substitutional Sb on Si sites at the (114)[1-10] symmetric tilt grain boundary of C11b-MoSi2, replacing the least crowded silicon atom, one solute atom for every 0.81 nm² / r2SCAN meta-GGA (remark: not checked against measurements) / E_seg vs. substitutional solute in bulk MoSi2 (E_seg < 0: segregation favored) -0.97 eV